{"formula": "KPrO2 (0001) [R-3m]/GaS (0001) [P63/mmc] heterojunction", "xc": "r2SCAN+rVV10 with HSE06 band edges", "remark": "4f levels left out", "valence band offset ΔEv (positive if lower in GaS) [eV]": 1.37, "conduction band offset ΔEc (positive if lower in GaS) [eV]": 4.12}
{"formula": "R-3m Y2C(10-14) on Pmc21 AlGaN2(010) [wurtzite (10-10)]", "xc": "r2SCAN+rVV10 with HSE06 band edges", "remark": "this method failed a lab check: a barrier's change between two metals on one substrate", "electron Schottky barrier [eV]": 1.66, "hole Schottky barrier [eV]": 2.72}
{"formula": "PdS (110) [P42/m] deposited on K2Pt (110) [Fm-3m], coincidence cell 2", "xc": "r2SCAN+rVV10", "separation work [J m⁻²]": 1.21, "shortest interatomic distance across the interface [Å]": 2.18, "interface dipole (ID) [eV]": 3.36}
{"formula": "Ba2ZrO4 (110) [I4/mmm] contacted by TaAs2 (10-1) [C2/m]", "xc": "r2SCAN+rVV10 with HSE06 band edges", "remark": "this method failed a lab check: a barrier's change between two metals on one substrate", "electron Schottky barrier [eV]": 1.57, "hole Schottky barrier [eV]": 3.04}
{"formula": "Pt3Te4 (0001) [R-3m] deposited on PdCoO2 (01-12) [R-3m]", "xc": "r2SCAN+rVV10", "separation work [J m⁻²]": 0.847, "shortest interatomic distance across the interface [Å]": 2.51, "work function of Pt3Te4 minus that of PdCoO2 [eV]": -0.312}
{"formula": "BaMoO4 (112) [I41/a]/PbTiO3 (100) [P4mm] heterojunction, coincidence cell 2", "xc": "r2SCAN+rVV10 with HSE06 band edges", "valence band offset ΔEv (positive if lower in PbTiO3) [eV]": -2.24, "conduction band offset ΔEc (positive if lower in PbTiO3) [eV]": 0.423}
{"formula": "W3Os deposited on a-ZrO2", "xc": "r2SCAN", "remark": "a learned potential made the glass", "metal work function after separation from the dielectric [eV]": 4.45, "rigid work of separation [J m⁻²]": 3.23}
{"formula": "HfO2 (−111) (baddeleyite structure)–TiN (001) interface", "xc": "r2SCAN+rVV10", "interfacial distance [Å]": 1.82}